DFT results

## a-InGaZnO4 at a low density of 5.53 g/cm³, O atom (neighbours Zn at 1.98 Å (which has 3 O), Zn at 2.04 Å (4 O), In at 2.13 Å (6 O), In at 2.14 Å (5 O); 2.67 Å from the defect) at an O vacancy holding one H (charge +1; as H on metal; the missing O was bonded to 2 In, 1 Ga and 1 Zn; nearest metals Ga at 1.7 Å, Zn at 2.0 Å, In at 2.6 Å, In at 2.9 Å and Ga at 3.2 Å)
r²SCAN results
remark: not checked against measurements; a learned potential made the glass; without the cell's charged background, about 0.2 eV higher per unit of positive charge; with the core hole its sign may differ
initial-state oxygen 1s core-electron binding energy minus its mean value in the film without defects: 0.39 eV
initial-state contribution to the O 1s binding energy shift, referenced to the same atom with no defect present: 0.38 eV